Computed values

r2SCAN+rVV10 predicts that I4/mmm In(001) on Fd-3m LaRu2(100), fit 2 has a work of separation of 2.57 J/m², a shortest distance across of 2.69 Å and a contact potential of 0.337 eV.